Calculations on HMgN in P4/nmm with r²SCAN's bands and phonons, by Fröhlich's formula yield a Fröhlich coupling constant α of the more strongly coupled carrier (r2SCAN phonons) of 2.1.